crystal	symmetry	case	theory	result
InRhLi2	F-43m, No. 216	-	r²SCAN	volume 15.4 Å³/atom
Cu5Pt2Rh	I4/mmm, No. 139	-	r²SCAN	energy of formation -0.08 eV/atom
BeHgPO4	Pna2_1, No. 33	-	r²SCAN	states at Fermi level with spin-orbit coupling 0.04 per eV per atom
Zn4Mg9Sc11	Cmmm, No. 65	-	r²SCAN	net moment 0.00 μB/atom
Sn2In2Ag5	P-1, No. 2	-	r²SCAN	width of hyperbolic range 0.00 eV; mean interband ε2 from 800 to 2500 nm 74
Cu2HfIn	Fm-3m	-	r²SCAN	mean Bader basin volume (Cu) 15.6 Å³; mean Bader basin volume (Hf) 14.5 Å³; mean Bader basin volume (In) 18.4 Å³
HfZrMnIr	F-43m	-	r²SCAN	permittivity at 633 nm (ε1) 12; permittivity at 633 nm (ε2) 21
In2PbBaBr6	R3, No. 146	-	r2SCAN+rVV10	distance to the next valence band 0.08 eV
Sn4Ga3In8	P-4m2, No. 115	recoil-free γ-ray resonance absorption by tin-119	r²SCAN	mean isomer shift against CaSnO3 or SnO2 2.74 mm/s
GaTeSe2	P1, No. 1	-	r2SCAN+rVV10	band centre from the valence band top (filled shells, Te 5p) -3.31 eV; electrons per atom (filled shells, Se 4p) 4.4; band centre from the valence band top (filled shells, Se 4p) -3.41 eV
Ni3Pt	P4/mmm	-	r²SCAN	volume 11.9 Å³/atom
AlPt4Sc2Si3	P-4m2, No. 115	-	r²SCAN	unscreened plasma energy of free electrons 4.05 eV; least unscreened plasma energy over polarisations 3.98 eV; lowest plasmon 19.04 eV; sunlight absorbed by an opaque piece 46 %; daylight through a 10 nm film 34 %; width of hyperbolic range 0.00 eV
CuFr3F6	P-1, No. 2	-	r²SCAN	electrons per atom (filled shells, Cu 3d) 8.7; band centre from the valence band top (filled shells, Cu 3d) -2.95 eV; electrons per atom (filled shells, F 2p) 5.7; band centre from the valence band top (filled shells, F 2p) -1.67 eV
K3HTe	Pm-3m, No. 221	-	HSE	calculated least direct gap 4.11 eV; calculated band gap with spin-orbit coupling 3.66 eV; calculated least direct gap with spin-orbit coupling 3.87 eV
NaBaPaO4	Imma	-	r²SCAN	mean Bader charge (Na) 0.88 e; mean Bader charge (Ba) 1.56 e; mean Bader charge (Pa) 2.87 e; mean Bader charge (O) -1.33 e
Cu2BaF6	P2_1/m, No. 11	-	r²SCAN	energy of formation -2.61 eV/atom